{"compound": "pristine (-111) facet of monoclinic-phase HfO2", "system": "ordered monolayer of the carboxylic acid C11H5F17O2 (R-COOH → RCOO* + H*, R = 1H,1H,2H,2H-perfluorodecyl, H* on a surface anion), packing density 2.29 molecules/nm², 1 per supercell", "method": "rev-vdW-DF2", "number of gauche bonds in the tails [per cell]": 1, "mean number of bonds to the surface [per molecule]": 2, "mean bond length from the molecule's O to the surface's Hf [Å]": 2.20}
{"compound": "clean Ru(0001)", "system": "ordered monolayer of the alcohol C8H18O (R-OH → RO* + ½ H2, R = octyl), packing density 5.29 molecules/nm², 1 per supercell", "method": "rev-vdW-DF2", "number of gauche bonds in the tails [per cell]": 0, "mean number of bonds to the surface [per molecule]": 3, "mean bond length from the molecule's O to the surface's Ru [Å]": 2.19}
{"compound": "clean Cu(111)", "system": "ordered monolayer of the alcohol C4H10O (R-OH → RO* + ½ H2, R = butyl), packing density 3.64 molecules/nm², 1 per supercell", "method": "rev-vdW-DF2", "number of gauche bonds in the tails [per cell]": 0, "mean number of bonds to the surface [per molecule]": 3, "mean bond length from the molecule's O to the surface's Cu [Å]": 2.04}
{"compound": "pristine α-Al2O3(0001)", "system": "ordered monolayer of the phosphonic acid C18H39O3P (R-PO(OH)2 → RPO3H* + H*, R = octadecyl, H* on a surface anion), packing density 5.11 molecules/nm², 1 per supercell", "method": "rev-vdW-DF2", "remark": "protons moved, so the layer isn't quite the equation's product; includes a rearrangement of the surface", "number of gauche bonds in the tails [per cell]": 0, "mean number of bonds to the surface [per molecule]": 3, "mean bond length from the molecule's O to the surface's Al [Å]": 1.84}
{"compound": "bare W(110)", "system": "ordered monolayer of the phosphonic acid C4H11O3P (R-PO(OH)2 → RPO3H* + ½ H2, R = butyl), 3.54 molecules per nm², 1 per cell", "method": "rev-vdW-DF2", "number of gauche bonds in the tails [per cell]": 0, "mean number of bonds to the surface [per molecule]": 2, "mean bond length from the molecule's O to the surface's W [Å]": 2.15}